Calculated properties

With r2SCAN+rVV10, we obtain for a neutral Ag vacancy in Ag3PbSe4 in I-42m (Ag-rich) a defect formation energy of 1.06 eV.